Simulation summary

Re atom occupying an Ni site in amorphous Ni55W45, mean over sites; RPBE on r2SCAN geometries (remark: not checked against measurements; a learned potential made the glass; only 1 site gave a value; sites were chosen for an easy hop of the host's atom); barrier to jump into a neighbouring Ni vacancy: 0.38 eV